Computed values

When the zinc-blende ZnPo(110) surface (film thickness 20.0 Å) is calculated with HSE06, the E_vac − E_CBM is 4.13 eV.
We ran r2SCAN on a (110)-oriented surface of bromargyrite (silver(I) bromide) (film thickness 14.0 Å) and found that its E_vac − E_CBM is 4.43 eV. Experimentally, AgBr (Fm-3m) has an electron affinity of 3.5 eV (p-type).
When a nanosheet of Mo4WSe10 (#8) (2-layer-thick film) is calculated with r²SCAN+D3(BJ) (remark: doubtful), the E_vac − E_CBM is 3.99 eV.
When a nanosheet of BiMgSrI (#166) (1L) is calculated with LDA, the E_vac − E_CBM is 3.86 eV.